Calculated properties

compound & symmetry & case & theory & remark & isotope shift of the harmonic wavenumber (³⁰Si in place of ²⁸Si at the defect's Si) [cm-1] \\
\hline
zinc-blende InP & F-43m & Be on In's site next to Si on In's site, charge 0, Cs symmetry, local vibrational mode: the 11th highest of 12 found about its light atoms, in a phonon gap & r²SCAN & its lab check passed, but had no case like this; further local modes may be missing; the cell may be too small & -2.0 \\